At the DFT-HSE06 level, intermetallic ScAuLiAl (F-43m) shows a volume of 16.4 Å3/atom. According to MACE-MPA-0 (machine-learned potential), intermetallic U2Ni2In (P4/mbm) has a ΔEf of -0.09 eV/atom.